| formula | case | theory | remark | Ga 2p3/2 relative binding energy (substrate line set to zero) [eV] |
|---|---|---|---|---|
| clean (010) surface of β-Ga<sub>2</sub>O<sub>3</sub> | surface Ga atom (bonded to 5 O, and to O of the adsorbate; 1.6 Å below the adsorbate-free surface's top heavy atom) beside intact adsorbed acetic acid, coverage = 0.73/nm2 | PBEsol ΔSCF on r2SCAN+rVV10 geometries | its lab check passed, but had no case like this; the surface is metastable, as it has a lower form; at best metastable, as a reacted form is lower; a bond of the surface opens | 0.03 |
| GaN(10-10) (clean surface) | surface Ga atom (bonded to 3 N, and to F of the adsorbate; 0.1 Å below the adsorbate-free surface's top heavy atom; one of 2 alike) beside the adsorbed product of the step WF6 → WF5* + F*, coverage = 1.01/nm2 | HSE06 ΔSCF on r2SCAN+rVV10 geometries | its lab check passed, but had no case like this; the product may have lower forms | 0.56 |